DFT results

compound, space group, functional, shear modulus of elasticity [GPa], elastic modulus (E) [GPa]
Ga₅As₃Te₃, #25, DFT-r2SCAN, 32, 79